mercury indium sulfide in I-4 by PBEsol+D3 -> electron band mass 0.14 mₑ
CBr3F in Pnma by rVV10 -> electron band mass 1.01 mₑ
C2H6N10O2 in P-1, P = 1.5 GPa by r²SCAN+D3(BJ) (remark: doubtful: two programs disagree under rVV10) -> electron band mass 3.17 mₑ
lanthanum hafnate in C2/m by DFT-r2SCAN -> electron band mass 0.52 mₑ
orthorhombic perovskite barium titanate, shear strain of +3% between the [010] and [100] directions by vdW-DF-C09 -> electron band mass 0.66 mₑ [experiment: unstrained BaTiO3 (P4mm): electron mass = 6.5 m_e]
Li3NbS2Se2 in Cmm2, biaxial ε_∥ = -1.6%, (100) plane by DFT-PBEsol (remark: doubtful) -> electron band mass 1.66 mₑ
Al7P6Sb in Cm, +1.5% [010] uniaxial strain, lateral dimensions fixed by DFT-PBEsol -> electron band mass 0.33 mₑ
InGa4AlN6 in P3 by WC -> electron band mass 0.17 mₑ
Xe in Im-3m, at 2 GPa by TASK -> electron band mass 0.52 mₑ
MgPb2ZnTe4 in P3m1 by mTASK -> electron band mass 0.44 mₑ
SrW2Se6 in C2/m by DFT-r2SCAN (remark: doubtful) -> electron band mass 0.42 mₑ
Zr3Pt2NiSi3 in P3m1, lattice fixed to that of Ti3Pt2NiSi3 by DFT-HSE06 -> electron band mass 0.97 mₑ
Mg4STe3 in P3m1 by vdW-DF-cx -> electron band mass 0.24 mₑ
orpiment (arsenic trisulfide), uniaxial strain ∥ [001]: -3.6% by rev-vdW-DF2 -> electron band mass 0.83 mₑ
Li4Ba2SrCaP4 in C2/m, -0.75% uniaxial strain along [100] by DFT-PBEsol (remark: doubtful) -> electron band mass 0.43 mₑ
sulfur hexafluoride in Im-3m, P = 6 GPa by DFT-r2SCAN -> electron band mass 0.83 mₑ
Zn3SiS2F6 in P-3m1 by MS0 -> electron band mass 0.48 mₑ
Pb2AlTaO6 in Fm-3m by mBJ -> electron band mass 0.32 mₑ
LaYScAlO6 in R3 by DFT-PBEsol (remark: doubtful) -> electron band mass 0.97 mₑ
Sn2BO3Br in P321 by DFT-r2SCAN -> electron band mass 0.80 mₑ
PbBi2ZrO6 in R3 by DFT-r2SCAN -> electron band mass 0.84 mₑ
Mg2SbAs3 in Cmc21, P = 1.5 GPa by DFT-r2SCAN -> electron band mass 0.37 mₑ
MgPbZn2Se2S2 in Cm by TASK -> electron band mass 0.34 mₑ
LaLuV2O8 in I-4m2, -2.4% (100) biaxial strain, out-of-plane dimension fixed by DFT-PBEsol -> electron band mass 1.11 mₑ
Cs2K2ZrSe4 in C222 by DFT-PBEsol -> electron band mass 0.52 mₑ
AlB5N5As in P-6m2 by r²SCAN+rVV10 -> electron band mass 0.09 mₑ
BiCrBr6 in C2 by r²SCAN+rVV10 -> electron band mass 1.76 mₑ
corundum-type In2O3 in R-3c, -4.5% uniaxial strain along [1-100] by DFT-r2SCAN -> electron band mass 0.19 mₑ [experiment: unstrained In2O3 (cubic, Ia-3): electron mass = 0.3 m_e]
Pb3Cd2S5 in I4/mmm, +1.5% (100) biaxial strain, out-of-plane dimension fixed by DFT (LDA) -> electron band mass 0.23 mₑ
MnAlSi in Pnma by HSEsol -> electron band mass 0.87 mₑ
HfMnIrSn in F-43m by optB88-vdW+SOC (remark: doubtful: the gap is so narrow that the bands may be inverted) -> electron band mass 1.46 mₑ
NaLiZnTe2 in P3m1, biaxial ε_∥ = +1.5%, (0001) plane by DFT-PBEsol -> electron band mass 0.11 mₑ